Calculated properties

| Compound | Space group | Case | Method | Remark | Result |
|---|---|---|---|---|---|
| FeNiB2 | Amm2 | [100] axis strained uniaxially by +1.5% | PBE | - | d_max from Fe to its first coordination shell 2.163 angstrom; average lateral strain -0.517 % |
| Fe3Co | Cmmm | - | PBEsol | - | d_max from Fe to its first coordination shell 2.433 angstrom |
| Fe2PtNi | P2/m | -1.5% biaxial strain parallel to (001) | PBE | - | d_max from Fe to its first coordination shell 2.633 angstrom; ε⊥ (normal to the (001) plane) 0.907 % |
| CoFe | Cmmm | [001] axis strained uniaxially by -0.5% | PBEsol | - | d_max from Fe to its first coordination shell 2.427 angstrom; average lateral strain 0.168 % |
| Fe2CoPd2Ni | Amm2 | - | PBE | - | d_max from Fe to its first coordination shell 2.686 angstrom |
| Fe3Pt2Ni5 | C2/m | +4.5% biaxial strain parallel to (001) | PBE | - | d_max from Fe to its first coordination shell 2.819 angstrom; ε⊥ (normal to the (001) plane) -5.900 % |
| lanthanum orthoferrite (LaFeO3) | Pnma | +1.5% biaxial strain parallel to (010) | PBEsol | - | d_max from Fe to its first coordination shell 1.963 angstrom; ε⊥ (normal to the (010) plane) -1.190 % |
| FeCoB2 | Pmn2_1 | [010] axis strained uniaxially by -3% | PBEsol | - | d_max from Fe to its first coordination shell 2.130 angstrom; average lateral strain 1.004 % |
| Fe3Ni2 | Fmmm | +0.5% biaxial strain in the (001) plane | PBEsol | - | d_max from Fe to its first coordination shell 3.059 angstrom; ε⊥ (normal to the (001) plane) -0.448 % |
| FeCo3 | Cmmm | [001] axis strained uniaxially by +0.75% | PBEsol | - | d_max from Fe to its first coordination shell 2.499 angstrom; average lateral strain -0.224 % |
| Fe5Ni | C2/m | +1.2% uniaxial strain along [010] | PBEsol | - | d_max from Fe to its first coordination shell 2.448 angstrom; average lateral strain -0.503 % |
| FeSb2S4 | Pnma | at 9 GPa | PBEsol | doubtful | d_max from Fe to its first coordination shell 2.292 angstrom; volumetric strain -10.13 % |
| Co2PdFe | P2_1/m | -2.25% biaxial strain parallel to (001) | PBEsol | - | d_max from Fe to its first coordination shell 2.587 angstrom; ε⊥ (normal to the (001) plane) 3.418 % |
| Mn3Fe3Ga2 | C2/m | +1.6% biaxial strain parallel to (010) | PBEsol | - | d_max from Fe to its first coordination shell 2.603 angstrom; ε⊥ (normal to the (010) plane) -2.639 % |
| ferrous selenide (FeSe) | Cmme | [010] axis strained uniaxially by +1.5% | rev-vdW-DF2 | - | d_max from Fe to its first coordination shell 2.628 angstrom; average lateral strain -0.327 % |
| Fe2OSe | Cmmm | -1% biaxial strain parallel to (001) | PBEsol | - | d_max from Fe to its first coordination shell 1.901 angstrom; ε⊥ (normal to the (001) plane) 1.732 % |